DFT results

ScInN2 (R-3m) / PET-MAD-S 1.6 (machine-learned potential) (remark: without LO-TO splitting) / ω_max(Γ) 607 cm^-1
Au2 Bi2 Sn1 (No. 156) / MACE-MPA-0 (machine-learned potential) (remark: doubtful: it relaxed to a cell whose proportions differ from the given one's by over 8%; without LO-TO splitting) / ω_max(Γ) 117 cm^-1
Bi1 Rh3 Zn2 (No. 164) / PET-OMAD-S (machine-learned potential) (remark: without LO-TO splitting) / ω_max(Γ) 191 cm^-1
Pb2 Pt2 S1 Se3 (No. 99) / r²SCAN (remark: without LO-TO splitting) / ω_max(Γ) 313 cm^-1
rhombohedral USrO4 / GGA-PBEsol (remark: without LO-TO splitting) / ω_max(Γ) 683 cm^-1
Ga2 P2 Sr1 (No. 194) / GGA-PBEsol (remark: without LO-TO splitting) / ω_max(Γ) 310 cm^-1
SrRuCuZn (R3m) / GGA-PBEsol (remark: without LO-TO splitting) / ω_max(Γ) 258 cm^-1
Co4 Ge4 Pt1 (No. 139) / MACE-MPA-0 (machine-learned potential) (remark: without LO-TO splitting) / ω_max(Γ) 230 cm^-1
TiRuCu (I4mm) / GGA-PBEsol (remark: without LO-TO splitting) / ω_max(Γ) 282 cm^-1
Hg3 Pb1 Te4 (No. 121) / r²SCAN (remark: without LO-TO splitting) / ω_max(Γ) 125 cm^-1
RbLiSe (P4/nmm) / GGA-PBEsol (remark: without LO-TO splitting) / ω_max(Γ) 358 cm^-1
Al1 Cu2 Rh1 Sc4 (No. 166) / PET-OMat-S (machine-learned potential) (remark: without LO-TO splitting) / ω_max(Γ) 301 cm^-1
Al2 As3 Ga1 (No. 156) / GGA-PBEsol (remark: without LO-TO splitting) / ω_max(Γ) 369 cm^-1
Co5 Ni1 Sn6 (No. 65) / PET-OMat-S (machine-learned potential) (remark: without LO-TO splitting) / ω_max(Γ) 175 cm^-1
Tl6 Zr1 (No. 225) / PET-MAD-S 1.6 (machine-learned potential) (remark: without LO-TO splitting) / ω_max(Γ) 147 cm^-1
CsLiHgTe2 (I-4m2) / AM05 (remark: without LO-TO splitting) / ω_max(Γ) 282 cm^-1
cubic perovskite CsHgCl3 / LDA (remark: without LO-TO splitting) / ω_max(Γ) 257 cm^-1
MnAu5 (Cmmm) / GGA-PBEsol (remark: without LO-TO splitting) / ω_max(Γ) 174 cm^-1
Hg3 Se5 Te1 Zn3 (No. 156) / MACE-MPA-0 (machine-learned potential) (remark: without LO-TO splitting) / ω_max(Γ) 204 cm^-1
Sn9Si7 (P3m1) / SevenNet-l3i5 (machine-learned potential) (remark: without LO-TO splitting) / ω_max(Γ) 395 cm^-1
Mo1 Nb2 W1 (No. 225) / r²SCAN (remark: without LO-TO splitting) / ω_max(Γ) 248 cm^-1
B2 La2 N2 Pd1 Rh1 (No. 115) / PET-OMat-S (machine-learned potential) (remark: without LO-TO splitting) / ω_max(Γ) 1008 cm^-1
LaLiGa (P63/mmc) / r²SCAN (remark: without LO-TO splitting) / ω_max(Γ) 353 cm^-1
N1 Ta3 Zn1 (No. 63) / GGA-PBEsol (remark: without LO-TO splitting) / ω_max(Γ) 638 cm^-1
Ag1 Co4 Nb3 (No. 156) / PET-OMat-S (machine-learned potential) (remark: without LO-TO splitting) / ω_max(Γ) 252 cm^-1
Al5 Co1 Ru4 (No. 123) / MACE-MPA-0 (machine-learned potential) (remark: without LO-TO splitting) / ω_max(Γ) 331 cm^-1
Ca1 K2 Se2 (No. 164) / PET-OMAD-S (machine-learned potential) (remark: without LO-TO splitting) / ω_max(Γ) 190 cm^-1
Be4 Fe1 Sn1 (No. 216) / GGA-PBEsol (remark: without LO-TO splitting) / ω_max(Γ) 747 cm^-1
Mo1 N4 Na2 Si1 (No. 82) / PET-OMat-S (machine-learned potential) (remark: without LO-TO splitting) / ω_max(Γ) 992 cm^-1
In1 Pd8 (No. 139) / PET-OMat-S (machine-learned potential) (remark: without LO-TO splitting) / ω_max(Γ) 179 cm^-1
Ta5VPtSb (Pmm2) / GGA-PBEsol (remark: without LO-TO splitting) / ω_max(Γ) 252 cm^-1
Ge1 O8 Si2 Zr1 (No. 6) / MACE-MPA-0 (machine-learned potential) (remark: without LO-TO splitting) / ω_max(Γ) 856 cm^-1